DFT results

r2SCAN run on rhombohedral ZnCd2BeSe4 (R3m) finished: volume per atom = 24.3 Å³ per atom
PET-OMat-S (machine-learned potential) run on hexagonal Cd5Pt (P-62m) finished: elastic stiffness c44 = 22.98 GPa, ν_VRH = 0.378, isotropic aggregate VP = 3.136 km s⁻¹, polycrystalline shear wave velocity = 1.390 km s⁻¹, Debye characteristic temperature from elastic data = 171.9 K
EAM (force field) run on Ti2TaMo2 (R-3m) finished: bulk elastic modulus = 166 GPa
BLYP run on hexagonal ZrS (P-62m) finished: lowest optical phonon frequency at Γ (imaginary shown as negative) = 88.48 1/cm
HSE06 run on cubic NiTa3 (Pm-3n) finished: DOS within ~0.2 eV of EF = 0.677 states/eV per atom, Hill shear modulus = 102.6 GPa, modulus of elasticity (Hill average) = 265.6 GPa, elastic stiffness c11 = 432.3 GPa, elastic stiffness c12 = 106.8 GPa, elastic stiffness c44 = 74.68 GPa
r2SCAN run on monoclinic InAlGa4As2Sb4 (C2) (remark: doubtful: the gap is so narrow that the bands may be inverted) finished: conduction-band effective mass = 0.03 mₑ
PBEsol run on cubic Co4HfSc (F-43m) (remark: without LO-TO splitting) finished: highest phonon wavenumber at q = 0 (without LO–TO splitting) = 332 1/cm
r2SCAN run on hexagonal Zn3Ni2Y (P6/mmm) finished: lattice parameter along the a axis = 5.086 Å, lattice parameter c = 4.027 Å, mass density = 7.408 g/cm3, nearest-neighbor distance averaged over all atoms = 2.566 Å
HSE03 run on MgTi5 (P-6m2), at 5 GPa finished: calculated Eg = 0.00 eV
r2SCAN run on monoclinic Pb2HgCl4 (C2/m), on the lattice of HgPb2Br4 finished: lowest optical phonon frequency at Γ (imaginary shown as negative) = 11.82 1/cm
PBEsol+DMFT run on tetragonal Pd5TiSb (P4/mmm) finished: max. long-lived d moment (PM state) = 0.209 μ_B, maximum equal-time d-shell moment = 1.591 μ_B, QP mass enhancement = 1.149
HSE06 run on Rb3K3TeS2Se3 (R3) finished: lattice parameter along the a axis = 9.196 Å, lattice parameter c = 18.56 Å, mass density = 2.941 g/cm3, nearest-neighbor distance averaged over all atoms = 2.870 Å, shortest Rb–X distance (X in the first shell) = 3.525 Å, first-shell Rb bond distance (max.) = 4.473 Å